- GaAsSe2Te, sheet: DFT (PBE) (remark: doubtful) valence band maximum below the vacuum level 5.5 eV
- InBr, sheet: r2SCAN meta-GGA valence band maximum below the vacuum level 5.4 eV
- CrMoO6, 2D sheet, -0.5% biaxial strain in its plane: HSE06 hybrid DFT (remark: doubtful) valence band maximum below the vacuum level 9.8 eV
- CdSe, 2D sheet: DFT (PBE) valence band maximum below the vacuum level 5.1 eV